Calculated properties

[r²SCAN] Fe₄RhNi₃ (Pmma, No. 51), substitutional palladium on the rhodium site (Pd_Rh), substitution level 1/4: substitution energy = 0.05 eV
[GGA-PBEsol] Ag5SbS4 (Cmc21), Mg substituting for Sb, 1 in 4: substitution energy = -1.00 eV
[PET-OMat-S (machine-learned potential)] PdAuAgCu (P4mm, No. 99), substitutional mercury on the gold site (Hg_Au), substitution level 1/8: substitution energy = 0.38 eV
[GGA-PBEsol] Cu5Si2S7 (P1), Ag substituting for Cu (site 3 of 3), 1 in 10: substitution energy = 0.60 eV
[r²SCAN] Cd2SnO4 (Pbam), P substituting for O (5-fold site), 1 in 16: substitution energy = 5.17 eV
[HSE] W₂As₃ (C2/m, No. 12), substitutional iridium on the tungsten site (Ir_W) (8-fold site), substitution level 1/12: substitution energy = -0.10 eV
[HSE] In5P2As3 (F222), Se substituting for As (site 2 of 2), 1 in 9: substitution energy = 0.41 eV
[r²SCAN] Cu₂AlBSe₄ (I4̄, No. 82), substitutional germanium on the boron site (Ge_B), substitution level 1/4: substitution energy = 0.72 eV
[GGA-PBEsol] In₄SnSe₈ (R3m, No. 160), substitutional bromine on the selenium site (Br_Se) (next to 3 In), substitution level 1/16: substitution energy = -0.90 eV
[vdW-DF-cx] Ge (germanium) (P3̄m1, No. 164), titanium substitutional (Ti_Ge), substitution level 1/36 (remark: doubtful: it includes the strain energy of another functional's geometry): substitution energy = 1.39 eV
[GGA-PBEsol] Hf2MnFeIr2Al2 (P-4m2), Zn substituting for Mn, 1 in 4: substitution energy = -0.10 eV
[r²SCAN] plattnerite (lead dioxide), substitutional tin on the lead site (Sn_Pb), substitution level 1/8: substitution energy = -2.55 eV